With r²SCAN+U+rVV10, we obtain for Cs2SrMnCl6 (Fm-3m) an electrons per atom (filled shells, Cs 5p) of 6.0, a band centre from the valence band top (filled shells, Cs 5p) of -6.62 eV, an electrons per atom (filled shells, Mn 3d) of 5.2, a band centre from the valence band top (filled shells, Mn 3d) of -2.39 eV, an electrons per atom (filled shells, Cl 3p) of 5.8 and a band centre from the valence band top (filled shells, Cl 3p) of -1.75 eV.

With r2SCAN, we obtain for orthorhombic AlPd₃Zn₂ (Cmmm) a permittivity at 633 nm (ε1) of -8.6 and a permittivity at 633 nm (ε2) of 4.6.